Calculated properties

* trigonal VZrS₃Te [P3m1]: HSE06+D3(BJ) B_0 42 GPa
* Ba2ScO3Cl [P4/nmm]: PBEsol B_0 73 GPa
* cubic Zr₄CP₃ [Pm3̄m]: PET-OMAD-S (machine-learned potential) B_0 143 GPa
* cubic MgTiAuAg [F4̄3m]: PET-MAD-S 1.6 (machine-learned potential) B_0 92 GPa
* trigonal In₂AlPSb₂ [P3m1]: PET-OMat-S (machine-learned potential) B_0 45 GPa
* triclinic InBiSbTe [P1̄]: PET-OMat-S (machine-learned potential) B_0 21 GPa
* tetragonal BeCdGe₂Sb₄ [I4̄]: SevenNet-0 (machine-learned potential) B_0 42 GPa
* orthorhombic InGa₆P₇ [Imm2]: r2SCAN B_0 84 GPa
* tetragonal Cu₃AsTe₄ [I4̄2m]: PET-OMat-S (machine-learned potential) B_0 53 GPa
* trigonal CdZn₂Te₃ [P31m]: PBEsol B_0 46 GPa
* trigonal Ti₄W₅ [P3̄m1]: PET-OMat-S (machine-learned potential) B_0 178 GPa
* tetragonal YInV₂O₈ [I4̄]: PBEsol B_0 157 GPa
* tetragonal TiRu₂Ge [P4/mmm]: PBEsol B_0 247 GPa
* orthorhombic WNb₂VC₄ [Pmm2]: SevenNet-l3i5 (machine-learned potential) B_0 269 GPa
* trigonal TaMoCSe₂ [P3m1]: rVV10 B_0 70 GPa
* trigonal ordered HfSSe₀.₅Te₀.₅ [P3m1]: rVV10 B_0 35 GPa
* monoclinic FeNi₂Te₄ [C2/m]: PBEsol B_0 101 GPa
* HgGeF6 [R-3]: HSE06 B_0 17 GPa
* cubic MgLaYAl [F4̄3m]: MACE-MPA-0 (machine-learned potential) B_0 50 GPa
* hexagonal Zr₄InO₂Se [P6̄m2]: PBEsol B_0 138 GPa
* YSc2InN4 [P4mm]: PET-OMAD-S+D3(BJ) (machine-learned potential) B_0 192 GPa
* tetragonal ordered NaMgP₀.₅Sb₀.₅ [P4mm]: BLYP B_0 29 GPa
* monoclinic AgCuC₂ [C2/m]: PBEsol B_0 160 GPa
* tetragonal BaRuRhP₂ [I4̄m2]: PBEsol B_0 101 GPa